First-principles data

At the DFT (r2SCAN) level, the coincidence interface of tetragonal MoSi2(110) with β-Si3N4(0001) (matched at 3:1 surface cells, rotated by 29.9°, Si3N4 strained by 3.1% and 2.8%) (remark: not checked against measurements; an idealized interface; a lower structure may exist) shows a W_sep for cleavage within the MoSi2, interfacial MoSi2 layer left on the interface of 3.57 J/m^2.